Q: What does ωB97X-D3(BJ) give for the gas-phase reaction Hf(CH3O)(MeCp)2(CH3) + HOSiH2OSiH2OH → Hf(OSiH2OSiH2OH)(MeCp)2(CH3) + CH3OH (second reactant: a molecular model of a pair of neighbouring silanols; surface modeled: silica)?
A: The Hf-O distance (reacting bond in the first reactant) is 1.95 Å, the Hf-O Mayer bond order (reacting bond in the first reactant) is 1.03, the Hirshfeld charge on the Hf in the first reactant is 0.56 e, the H-O distance (reacting bond in the second reactant) is 0.97 Å and the H-O Mayer bond order (reacting bond in the second reactant) is 0.93.

Q: What does r2SCAN on HSE06 geometries give for Ge_{N} in wurtzite GaN (P6_3mc, No. 186) (charge 0, spin 1/2, about C1 symmetry, nucleus: Ga with 3 N at 1.91 to 1.93 Å and 1 Ge at 2.33 Å, 2.33 Å from the atom with the most spin)?
A: The quadrupole coupling eQVzz/h of ⁶⁹Ga is 31.2 MHz and the net spin on the atom (in its Voronoi cell) is 0.145 electrons.

Q: What does a collision-limit estimate on r2SCAN-D4//PBE0-D3(BJ) give for the gas-phase reaction MoMeF5 → MoF5 + Me (remark: not checked against measurements)?
A: The log10 of an upper bound on the high-pressure rate constant in s⁻¹ (200 °C) is 5.4, the log10 of an upper bound on the high-pressure rate constant in s⁻¹ (300 °C) is 7.8 and the log10 of an upper bound on the high-pressure rate constant in s⁻¹ (400 °C) is 9.4.

Q: What does DFT-HSE06 give for oxygen interstitial close to the amorphous Al2O3/amorphous InGa3Zn2O8 interface (0.9 Å into the amorphous InGa3Zn2O8 from interface 2, bonded to 1 Al + 1 In + 1 O at charge +2, bonded to 1 Ga + 1 In + 1 Zn at charge -2) (remark: one site in one model)?
A: The net spin moment (charge state +2) is 0.00 μB, the length of the O atom's shortest bond, to O (charge state +2) is 1.511 Å and the intrinsic atomic orbital (IAO) charge of the O atom (charge state +2) is -0.47 e.

Q: What does DFT (LDA) give for rutile TiO2 with 2 La_Ti and 2 Li_i per 8-f.u. cell (lowest arrangement found, stress-free, space group Ima2, the ideal rutile cell's axes a ≤ b) (remark: not checked against measurements; undoped rutile TiO2 comes out much too soft; includes local shifts around the defects)?
A: The mean polar displacement of Ti along a is 0.000 Å, the mean polar displacement of Ti along b is 0.000 Å and the mean polar displacement of Ti along c is 0.254 Å.

Q: What does transition-state theory on rev-vdW-DF2//r2SCAN+rVV10 give for the reaction [S]* + Ru(tmm)(CO)3 → [S]Ru(tmm)(CO)2* + CO (Ru(tmm)(CO)3 = tricarbonyl(trimethylenemethane)ruthenium) at a full inhibitor layer of benzenethiol (bound by PhSH → C6H5* + S* + ½ H2; 1.9 per nm²) on bare (0001) face of ruthenium (at a gas pressure of 10 Pa, in a 1.57 nm² simulation cell) (remark: not checked against measurements; an unconfirmed saddle; with estimated vibrations)?
A: The log10 of the rate constant of the reaction from the adsorbed state in s⁻¹ (250 °C) is -1.5.

Task: estimate the rev-vdW-DF2 result for cyclo-CH2CH2CHCHCH2CHCHCH_ads at the Rh(111) surface (remark: this method missed its lab check).
Answer: formation energy (against CH4(g) and H2(g)) 6.02 eV

Q: What does PBEsol ΔSCF on r2SCAN+rVV10 geometries give for an O atom (bonded to C) of intact adsorbed CO2 on bare Pnma-NiSi(010) (shortest cell edge along b) (coverage = 0.89/nm2) (remark: its lab check passed, but had no case like this; the thin slab distorts; the surface is metastable, as it has a lower form)?
A: The core-level O 1s binding energy (from the Fermi level, calibrated to one measured line) is 530.66 eV.